Computed values

amorphous 4:2:3 indium-gallium-zinc oxide, O atom (bonded to 2 In and 1 Ga at 1.82 to 2.15 Å), quenched sample no. 4, free of defects; HSE06 on r²SCAN geometries (remark: such values missed their lab check; a learned potential made the glass); ¹⁷O C_Q: 4.74 MHz
amorphous InGaZnO4 (cooled at 270 K/ps), O atom (bonded to 3 In; 3.78 Å from the defect) at an O vacancy (charge +2; the missing O was bonded to 2 In and 1 Ga; nearest metals In at 2.6 Å, In at 2.6 Å, Zn at 2.8 Å, In at 2.9 Å and Ga at 3.1 Å); LAK on r²SCAN geometries (remark: such values missed their lab check; a learned potential made the glass); ¹⁷O C_Q: 4.13 MHz
amorphous InZnO_x (In/Zn = 1/1), O atom (bonded to 1 In and 2 Zn; to 1 In and 3 Zn without the defect; 2.77 Å from the defect) at an O vacancy (charge +2; the missing O was bonded to 3 In and 1 Zn; nearest metals Zn at 2.1 Å, In at 2.4 Å, In at 2.6 Å, In at 2.7 Å and Zn at 2.8 Å); LAK on r²SCAN geometries (remark: such values missed their lab check; a learned potential made the glass); ¹⁷O C_Q: 3.12 MHz
amorphous In-Ga-Zn oxide (In:Ga:Zn = 3:1:2), O atom (bonded to 2 In and 1 Ga; 3.12 Å from the defect) at an O vacancy holding one H (charge -1; as H on metal; the missing O was bonded to 3 In; nearest metals In at 1.5 Å, In at 2.2 Å, Ga at 2.5 Å, In at 2.7 Å and In at 3.5 Å); LAK on r²SCAN geometries (remark: such values missed their lab check; a learned potential made the glass; it may ionize in a larger cell; metals trap two of the electrons, and in HSE06 such forms are almost never as stable as charge +1; includes a lasting rearrangement of the glass); ¹⁷O C_Q: 5.46 MHz
amorphous 2:1:1 indium-gallium-zinc oxide, O atom (bonded to 1 In, 1 Ga and 1 Zn; 3.07 Å from the defect) at an O vacancy (charge +2; the missing O was bonded to 1 In and 2 Ga; nearest metals Ga at 2.3 Å, In at 2.5 Å, Ga at 2.6 Å, In at 3.1 Å and In at 3.6 Å); HSE06 on r²SCAN geometries (remark: such values missed their lab check; a learned potential made the glass); ¹⁷O C_Q: 5.58 MHz
amorphous 3:1:1 indium-gallium-zinc oxide, O atom (neighbours In at 2.01 Å (which has 5 O), In at 2.06 Å (5 O), In at 2.08 Å (6 O); 2.86 Å from the defect) at an O vacancy holding one H (charge +1; as H on metal; the missing O was bonded to 3 In; nearest metals In at 2.0 Å, In at 2.1 Å, In at 2.2 Å, In at 3.2 Å and Ga at 3.6 Å); HSE06 on r²SCAN geometries (remark: such values missed their lab check; a learned potential made the glass); ¹⁷O C_Q: 4.77 MHz; asymmetry parameter η of the electric field gradient tensor: 0.69
amorphous InGaO_x (In/Ga = 1/2), O atom (bonded to 3 In and 1 Ga; 2.94 Å from the defect) at interstitial H (charge -1; as H on metal; nearest metals Ga at 1.5 Å, In at 3.0 Å, In at 3.0 Å, Ga at 3.1 Å and Ga at 3.2 Å); HSE06 on r²SCAN geometries (remark: such values missed their lab check; a learned potential made the glass; usually not the lowest form at this charge); ¹⁷O C_Q: 3.62 MHz
amorphous In-Zn oxide (In:Zn = 5:1), O atom (bonded to 3 In and 1 Zn; 2.61 Å from the defect) at an O vacancy holding two H (charge 0; as two H on metals; the missing O was bonded to 4 In and 1 Zn; nearest metals Zn at 1.7 Å, In at 2.4 Å, In at 2.6 Å, In at 2.7 Å and In at 2.7 Å); HSE06 on r²SCAN geometries (remark: such values missed their lab check; a learned potential made the glass); ¹⁷O C_Q: -2.65 MHz
amorphous 1:3:6 indium-gallium-zinc oxide, O atom (bonded to 2 In and 2 Zn at 1.93 to 2.26 Å), quenched sample no. 3, free of defects; r²SCAN with semicore states (remark: such values missed their lab check; a learned potential made the glass); ¹⁷O C_Q: -2.71 MHz
amorphous 1:1:4 indium-gallium-zinc oxide, O atom (bonded to 1 Ga and 3 Zn at 1.82 to 2.01 Å), quenched sample no. 3, free of defects; r2SCAN (remark: such values missed their lab check; a learned potential made the glass); ¹⁷O C_Q: -2.92 MHz; asymmetry parameter η of the electric field gradient tensor: 0.76
non-crystalline Ga₂O₃, O atom (bonded to 4 Ga; 2.95 Å from the defect) at an O vacancy holding one H (charge +1; as H on metal; the missing O was bonded to 3 Ga; nearest metals Ga at 1.7 Å, Ga at 1.9 Å, Ga at 2.5 Å, Ga at 3.1 Å and Ga at 3.5 Å); r2SCAN (remark: such values missed their lab check; a learned potential made the glass); ¹⁷O C_Q: 2.55 MHz; asymmetry parameter η of the electric field gradient tensor: 0.10
amorphous 5:1:6 indium-gallium-zinc oxide, O atom (bonded to 2 In and 1 Zn; 2.91 Å from the defect) at an O vacancy (charge 0; the missing O was bonded to 2 In and 2 Zn; nearest metals Zn at 2.1 Å, In at 2.3 Å, Zn at 2.3 Å, In at 2.5 Å and Zn at 2.9 Å); r2SCAN (remark: such values missed their lab check; a learned potential made the glass; it may ionize in a larger cell); ¹⁷O C_Q: 3.55 MHz; asymmetry parameter η of the electric field gradient tensor: 0.65
amorphous In-Zn oxide (In:Zn = 2:1), O atom (bonded to 5 In; 3.56 Å from the defect) at interstitial H (charge +1; as a hydroxyl; nearest metals Zn at 2.3 Å, In at 2.6 Å, In at 2.6 Å, Zn at 2.6 Å and In at 2.9 Å); r2SCAN (remark: such values missed their lab check; a learned potential made the glass); ¹⁷O C_Q: 3.13 MHz; asymmetry parameter η of the electric field gradient tensor: 0.55
amorphous 2:1:3 indium-gallium-zinc oxide, O atom (bonded to 2 In and 2 Zn; 3.81 Å from the defect) at interstitial H (charge +1; as a hydroxyl; nearest metals Zn at 2.3 Å, Zn at 2.3 Å, Zn at 2.7 Å, Zn at 2.7 Å and Ga at 2.8 Å); HSE06 on r²SCAN geometries (remark: such values missed their lab check; a learned potential made the glass); ¹⁷O C_Q: -1.46 MHz
amorphous 1:2:1 indium-gallium-zinc oxide, O atom (bonded to 1 In, 2 Ga and 1 Zn; 3.61 Å from the defect) at interstitial H (charge +1; as a hydroxyl; nearest metals Ga at 2.3 Å, Zn at 2.4 Å, Ga at 2.5 Å, Zn at 2.7 Å and Ga at 2.9 Å); LAK on r²SCAN geometries (remark: such values missed their lab check; a learned potential made the glass); ¹⁷O C_Q: -2.50 MHz
amorphous GaZnO_x (Ga/Zn = 1/5), O atom (bonded to 4 Zn; 3.22 Å from the defect) at an O vacancy holding one H (charge +1; as H on metal; the missing O was bonded to 1 Ga and 2 Zn; nearest metals Ga at 1.9 Å, Zn at 2.0 Å, Zn at 2.6 Å, Zn at 2.8 Å and Zn at 2.9 Å); LAK on r²SCAN geometries (remark: such values missed their lab check; a learned potential made the glass; includes a lasting rearrangement of the glass; the sign means little, as η is near 1); ¹⁷O C_Q: -2.35 MHz
amorphous InGaO_x (In/Ga = 1/5), O atom (bonded to 4 Ga; to 3 Ga without the defect; 3.63 Å from the defect) at interstitial H (charge -1; as H on metal; nearest metals Ga at 1.7 Å, Ga at 1.8 Å, Ga at 2.3 Å, Ga at 2.8 Å and In at 3.3 Å); r2SCAN (remark: such values missed their lab check; a learned potential made the glass; usually not the lowest form at this charge); ¹⁷O C_Q: 2.10 MHz; asymmetry parameter η of the electric field gradient tensor: 0.73